Calculated properties

Within LAK on r2SCAN geometries, an In atom (bonded to 5 O at 2.06 to 2.26 Å) in a-InGaZnO4 cooled at a rate of 3 × 10¹² K/s (defect-free, quenched sample 2) (remark: such values missed their lab check, which had only other elements; a learned potential made the glass) is found to have a quadrupole coupling C_Q of ¹¹⁵In of -216 MHz.

The reaction O(surface) + F2(g) → 2 F(surface) + 1/2 O2(g) on initially clean α-Al2O3(0001) slab in which 5.1 oxygen atoms per nm² have each been exchanged for 2 F (1.37 nm² cell) was studied in r2SCAN+rVV10 (remark: not checked against measurements), where its mean reaction energy (from zero up to this coverage) equals -5.79 eV.